Formula	Space group	Case	Functional	Remark	¹⁷O quadrupole coupling constant [MHz]	Voronoi spin population of the atom [electrons]
monoclinic HfO2	P21/c	S on O's site next to Sc on Hf's site, charge 0, spin 1/2, on the O site with 3 Hf at a mean 2.08 Å, about C1 symmetry, nucleus: O with 2 Hf at 2.04 to 2.07 Å and 1 Sc at 2.25 Å, 2.35 Å from the atom with the most spin	r2SCAN on HSE06 geometries	this charge is never the stable one	-3.45	0.271